DFT results

Compound; System; Method; Remark; 5-cell median of the bottleneck energy on the easiest permeation path through the glass, relative to the permeant in vacuum [eV]; Median of E_TS − E_min for diffusion over 5 cells (TS: highest point of the easiest path through the glass, min: lowest-energy site) [eV]
SiO2 with an amorphous structure; one HCl molecule; rev-vdW-DF2 on r2SCAN+rVV10 geometries; "not checked against measurements; a learned potential made the glass"; 1.31; 1.74